{"formula": "Ti-Nb-Al compound TiNb3Al8", "sg": "Cm", "xc": "MACE-MPA-0 (machine-learned potential)", "Hill-averaged shear modulus GH [GPa]": 76.40, "isotropic Young's modulus in the Voigt–Reuss–Hill (VRH) scheme [GPa]": 194.9, "highest Γ-point phonon frequency of the simulation cell [cm^-1]": 388.6, "energy relative to the composition-weighted average of TiAl2 and NbAl2 in their Cmmm forms [meV atom⁻¹]": -8.378, "ν_VRH": 0.275, "longitudinal acoustic velocity (polycrystalline average) [km/s]": 7.254}
{"formula": "Sn3S4Se2", "sg": "C2/m", "xc": "SevenNet-l3i5+D3(BJ) (machine-learned potential)", "Hill-averaged shear modulus GH [GPa]": 17.47, "isotropic Young's modulus in the Voigt–Reuss–Hill (VRH) scheme [GPa]": 44.43, "ν_VRH": 0.272}